Computed values

| Compound | Space group | Case | experiment | Method | Remark | Result |
|---|---|---|---|---|---|---|
| Fe6Mg7LiTe14 | P-3 | - | - | DFT (r2SCAN) | - | G-modulus 18 GPa; E-modulus 49 GPa |
| Mo3Al2ScO9 | P-3 | - | - | r²SCAN+U | - | compression modulus 214 GPa |
| Ru2Ni2Ac2PbSrO12 | P-1 | - | - | DFT (r2SCAN) | - | crystallographic density D_x 8.41 g cm⁻³; energy above the lowest-energy combination of other phases -18 meV/atom; cohesive energy 5.48 eV atom⁻¹ |
| Ni2HfN | P21/c | - | - | DFT (r2SCAN) | - | volume 11 Å³ per atom |
| ScLaC2 | Pnma | - | - | r²SCAN+rVV10 | - | magnetic moment per atom 0.0 μB per atom |
| InHgAg2 | Pmmn | - | - | r²SCAN+rVV10 | - | enthalpy of formation 0.0 eV atom⁻¹ |
| FeMnF5 | P21/c | - | - | hybrid DFT (HSE06) | - | calculated band-gap energy 3.2 eV |
| Ti3BaO7 | R-3m | - | Ti3BaO7 (phase not stated): density 4.7 g/cm³ (pycnometric) | r²SCAN+U | - | crystallographic density D_x 5.09 g cm⁻³ |
| Be4Mg3P4S | R-3m | - | - | r²SCAN+rVV10 | - | enthalpy of formation -0.8 eV atom⁻¹ |
| Zn3Fe2SiS8 | P21 | - | - | DFT (r2SCAN) | - | largest local moment 3.44 μ_B; magnetization 0.00 T; ferromagnetic stabilization energy relative to the lowest competing magnetic order -443 meV per magnetic atom |
| NbSc4B4O3 | P-3m1 | - | - | DFT (r2SCAN) | - | enthalpy of formation -2.1 eV atom⁻¹ |
| CaFe10O16 | C2221 | - | - | r²SCAN+U | - | compression modulus 172 GPa |
| Co5AsO8 | R-3m | - | - | r²SCAN+U | - | G-modulus 68 GPa; E-modulus 180 GPa |
| CaNbO3 | R3c | - | - | DFT (r2SCAN) | the magnetic order is undecided | magnetic moment per atom 0.0 μB per atom |
| Co3B2 | P-1 | - | - | DFT (r2SCAN) | - | crystallographic density D_x 8.00 g cm⁻³; energy above the lowest-energy combination of other phases 35 meV/atom; cohesive energy 5.51 eV atom⁻¹; total DOS at the Fermi energy 0.45 per eV per atom |
| Y2VTe5 | Cmcm | - | - | r²SCAN+rVV10 | the magnetic order is undecided | magnetic moment per atom 0.3 μB per atom |
| PtSb4Si4Te11 | P1 | - | - | r²SCAN+rVV10 | - | magnetic moment per atom 0.0 μB per atom |
| VTi3Mg2N6 | P2/c | - | - | DFT (r2SCAN) | - | magnetic moment per atom 0.0 μB per atom |
| La2ScO4 | I4/mmm | no spin | - | DFT (r2SCAN) | - | volume 15 Å³ per atom |
| Cs2TeI4Cl2 | C2/m | - | - | hybrid DFT (HSE06) | - | calculated band-gap energy 2.2 eV |
| Ni17Fe15 | R-3m | - | - | DFT (PBEsol) | - | largest local moment 2.53 μ_B; magnetization 1.67 T; magnitude of the spin polarization at the Fermi level 70 %; ferromagnetic stabilization energy relative to the lowest competing magnetic order 21 meV per magnetic atom |
| Zr2Mn2YLi3N6 | Cm | - | - | DFT (r2SCAN) | - | largest local moment 3.57 μ_B; magnetization 0.00 T; ferromagnetic stabilization energy relative to the lowest competing magnetic order -297 meV per magnetic atom |
| La3Ca2Ge5 | P21/c | - | - | DFT (r2SCAN) | - | crystallographic density D_x 5.41 g cm⁻³; energy above the lowest-energy combination of other phases 29 meV/atom; total DOS at the Fermi energy 0.24 per eV per atom |
| CrB2 | P63/mmc | - | CrB2 (P6/mmm): density 5.2 g/cm³ (theoretical density) | DFT (r2SCAN) | - | crystallographic density D_x 5.07 g cm⁻³; energy above the lowest-energy combination of other phases 173 meV/atom; cohesive energy 5.47 eV atom⁻¹; total DOS at the Fermi energy 0.16 per eV per atom |